Crystal; Space group; Case; Functional; Remark; Result
intermetallic MnCo2; #63; -; PET-OMat-S (machine-learned potential); -; V/N 10.5 A^3/atom
HfZrTa2Se8 (hafnium zirconium tantalum selenide); #8; vanadium replacing Ta (site 2 of 2), site fraction 1/4; r2SCAN; doubtful: it includes the strain energy of another functional's geometry; substitutional energy -0.20 eV
AlMoPtTiW4; #6; -; r2SCAN; -; formation enthalpy -0.15 eV/atom
GeLa6P2Te3; #2; neutral vacancy on the La sublattice (next to 2 Ge, 1 P and 3 Te), 36-atom host supercell; HSE06; doubtful: the average over energy may be far from the value at the Fermi level itself, and can even change the other way; DOS within ~0.4 eV of E_F 0.257 states/eV per atom
Sr2Ag2In; C2/c; -; r2SCAN+rVV10; -; DOS within ~0.2 eV of E_F 0.597 states/eV per atom
SrLaAgSe3; Cmcm; neutral H interstitial, 36-atom cell; HSE06; -; "theoretical maximum bandgap in the neighbourhood of the Fermi energy 1.116 eV; theoretical occupied-unoccupied gap 0.000 eV"
Sn2Si3C2Ge3; C2; Fe substituting for Sn, 1 in 6; r2SCAN; -; theoretical occupied-unoccupied gap 0.000 eV
Zr2TiGeO8; P2; Al substituting for Ge, 1 in 4; r2SCAN; -; "cell spin magnetic moment 1 Bohr magnetons; maximum spin magnetic moment on a single atom 0.378 Bohr magnetons"
Bi2GeS4; #166; -; HLE17; doubtful; hole effective mass m_h* harmonically averaged over directions 0.606 m_0
TiNbGe; I4/mmm; (001) surface, 14.2 Å film; HSE06; -; theoretical band gap 0.00 eV
intermetallic Mg5Zr3Ta; #44; -; SG4; -; V/N 21.6 A^3/atom
intermetallic Li8Pb3; #12; -; HISS; -; DOS within ~0.4 eV of E_F 0.189 states/eV per atom
GdCo2B2; I4/mmm; (101) surface, 9.9 Å film; PBEsol; -; net magnetic moment μ 1.42 μB/atom
Nb12MoAl3; Pmmm; Ga substituting for Al (site 1 of 2), 1 in 6; HSE06; -; substitutional energy -0.08 eV
BaAu2GeTe4; I222; (010) surface, 7.9 Å film; PBEsol+D3(BJ); -; theoretical band gap 1.35 eV
AuC8Si7; #1; intermediate pair configuration; N12; -; defect pairing energy (negative when pairing is favourable) -0.479 eV